Calculated properties

AgAlTeS (010) (Cc, monoclinic), terminated by Ag over Te, from the bulk band edges | HSE06 | electron affinity 3.6 eV
barium strontium tungsten oxide Ba₂SrWO₆ (C2/m, monoclinic), point defect N_O, Wyckoff position 8j (0.04, 0.27, 0.32) | DD-RSH-CAM (remark: further charges may be stable) | transition level above valence band (+3/+2) 1.73 eV | transition level below conduction band (+3/+2) 3.88 eV | transition level above valence band (+2/+1) 2.88 eV | transition level below conduction band (+2/+1) 2.73 eV | transition level above valence band (+1/-1) 2.98 eV | transition level below conduction band (+1/-1) 2.63 eV
ordered WSe₀.₅S₁.₅ (P-6m2, hexagonal), neutral point defect V_Se, selenium-rich environment | r2SCAN+rVV10 | defect formation energy 2.5 eV
filled skutterudite ThRu₄P₁₂ (211), terminated by Ru (out of ThRu₂) over P | r²SCAN | work function 4.4 eV
BaCa₂(CO₃)₂F₂ (Cmcm, orthorhombic), point defect Hᵢ | HSE06 | transition level above valence band (+1/-1) 3.89 eV | transition level below conduction band (+1/-1) 2.89 eV
MnPdSi (P-62m), (20-21) surface, ending in half a plane of Pd over MnSi, pattern: 1 of 2 that end so | r²SCAN | work function 4.6 eV
In₀.₉₃₃Sc₀.₀₆₇N (P6₃mc, hexagonal), disordered solid solution | r²SCAN | mixing energy 13.9 meV/atom | interaction parameter 0.447 eV per shared site | density 6.65 g/cm³ | volume above Vegard's law 0.3 %
Hf2Pd2AlSb (I-42d), interstitial H, in the growth that favours it most | r2SCAN with HSE06 band edges (remark: further charges may be stable) | formation energy with Fermi level in mid gap 1.03 eV
corundum alumina (R-3c, rhombohedral), diffusion of interstitial Br, q=+1 | HSE06 | migration barrier (in all three dimensions) 1.61 eV
zinc-blende GaAs (F-43m), Cu on Ga's site next to Sn on Ga's site | HSE06 | transition level above valence band (0/-1) 0.26 eV | transition level below conduction band (0/-1) 1.09 eV
3C-SiC (F-43m), vacancy of C next to interstitial H | r²SCAN | metastable transition level above valence band (+2/+1) 0.48 eV
CaZrSiO₅ (110) (C2/c, monoclinic), terminated by O over CaSiO, O and O, from the bulk band edges | HSE06 | electron affinity 1.6 eV